compound & system & theory & remark & result \\
\hline
bilayer of α-In2Se3-type Ga2Se3 (fourfold side down) with its upper layer shifted 5/6 of the cell's long diagonal from AbBcA AcCbA stacking & sites lettered from the bottom, anions in capitals, AbBcA BaAcB is at 1/3 & r²SCAN+rVV10 & not checked against measurements & energy relative to AbBcA BaAcB stacking 43.42 meV per unit cell; vdW gap d$_{vdW}$ (atomic plane to atomic plane) 3.563 angstrom; electrostatic potential offset between vacuum plateaus (top minus bottom) -2473.9 mV \\
CH$_3$CH$_2$CH$_2$CH$_3$/Ru(10$\bar{1}$1) adsorption system & - & RPBE//rev-vdW-DF2 & the same calculation in rev-vdW-DF2 missed its lab check & adsorption energy E$_{ads}$ (negative = bound) 0.29 eV; E$_f$ (vs. CH$_4$(g), H$_2$(g)) 2.68 eV \\
hydroxylated monoclinic ZrO$_2$($\bar{1}$11) with 4.5 bridging OH/nm² & reaction O-H* + ZrCp(NMe2)3 → O-Zr(C5H5)(NMe2)2* + HNMe2 (first ligand exchange), slab model with a 1.33 nm² lateral cell & r²SCAN+rVV10 & - & change in the reaction energy on including ZPE, for separated reactants going to separated products 0.01 eV \\
adlayer of acac on Si-terminated PtSi(011) (axes b < a < c) & 1.58 nm² cell, acac: acetylacetonate & r²SCAN+rVV10//rev-vdW-DF2 & not checked against measurements; the program warned about an electronic state & integral formation energy per adsorbate at 2.5 nm⁻² coverage, vs. CH$_4$(g), H$_2$O(g) and H$_2$(g) 3.72 eV \\
amorphous Si$_3$N$_4$, surface groups: 4.3 NH$_2$/nm² + 4.3 NH/nm² & reaction AsH3 → AsH2* + H* (with the H going to the surface's N, opening one of the surface's Si-N bonds), 1.16 nm² slab cell, gas phase at 10 Pa & transition-state theory on rev-vdW-DF2//r²SCAN+rVV10 & this method missed its lab check on sticking probabilities; its edge-sharing tetrahedra may be unusually reactive; one patch of a glass that a learned potential made; the product can fall back, so it assumes a further step that takes 1 s; the slab has a lower form & base-10 logarithm of the per-site net rate in s⁻¹ at 150 °C, assuming no competing reactions -12.3; base-10 logarithm of the per-site net rate in s⁻¹ at 250 °C, assuming no competing reactions -12.1; base-10 logarithm of the per-site net rate in s⁻¹ at 350 °C, assuming no competing reactions -12.0; base-10 logarithm of the per-site net rate in s⁻¹ at 450 °C, assuming no competing reactions -11.9 \\
amorphous In-Ga oxide (In:Ga = 1:1) & In atom (bonded to 6 O at 2.11 to 2.28 Å), defect-free, quenched sample 3 & r²SCAN with semicore states & such values missed their lab check, which had only other elements; a learned potential made the glass & quadrupole coupling constant C_Q of ¹¹⁵In 87 MHz \\
HCl/NiO(100) adsorption system with a bare substrate & coverage 0.73 per nm², reacted: split into Cl (on Ni) and H (on O), 1 Cl-H bond opened & r²SCAN+rVV10 & no Hubbard U & total Bader charge of the atoms originally in the adsorbate -0.08 e; vacuum energy level shift on adsorption 0.75 eV; absolute net spin population of the adsorbate from Hirshfeld analysis 0.06 Bohr magnetons \\
the gas-phase dissociative electron attachment e⁻ + Pt(OAc) → Pt + OAc⁻ & - & CCSD(T)//ωB97X-D3(BJ) & not checked against measurements; a ground state's spin is unsure & reaction threshold energy from thermochemistry at 0 K -0.19 eV \\
AlF* + H* → Al* + HF* on the Mo(321) surface & - & harmonic transition-state theory on RPBE//rev-vdW-DF2 & - & common logarithm of the rate constant of the forward reaction in s⁻¹ per site, at 200 °C and unit coverages -10.3; common logarithm of the rate constant of the forward reaction in s⁻¹ per site, at 300 °C and unit coverages -6.2; common logarithm of the rate constant of the forward reaction in s⁻¹ per site, at 400 °C and unit coverages -3.3; log10 k$_b$ (s⁻¹ per site, unit coverages) at 300 °C 11.7 \\
gas-phase reaction [TiH4]2 → 2 TiH4 & - & a collision-limit estimate on CCSD(T)//PBE0-D3(BJ) & not checked against measurements & log10 of the upper limit to the high-pressure-limit rate constant (s⁻¹) at 200 °C -6.6; log10 of the upper limit to the high-pressure-limit rate constant (s⁻¹) at 300 °C -2.6; log10 of the upper limit to the high-pressure-limit rate constant (s⁻¹) at 400 °C 0.2 \\
H interstitial in 3:2:1 (In:Ga:Zn) amorphous In-Ga-Zn oxide & 174-atom model no. 4, E$_F$ = E$_{CBM}$, chemical potential from ½H$_2$ & HSE06 (relaxed in HSE06) & a learned potential made the glass; not checked against measurements & site-minimum formation energy, charge +1 -1.22 eV; minimum E$_{form}$ over sites (q = -1, non-hydride structures omitted at q = -1) 0.74 eV; E$_{form}$ at the most stable site (OH beside 2 trapped e⁻, q = -1) 0.14 eV \\
SiH$_3$I adsorbed on the Si-terminated NbSi$_2$(10$\bar{1}$2) surface & - & detailed balance with unit sticking on r²SCAN+rVV10//rev-vdW-DF2 & the same calculation in rev-vdW-DF2 missed its lab check on binding energies; some starts fell apart, so it may be short-lived & log10 of the desorption rate constant in s⁻¹ at 200 °C 10.6; log10 of the desorption rate constant in s⁻¹ at 300 °C 11.4; log10 of the desorption rate constant in s⁻¹ at 400 °C 11.9 \\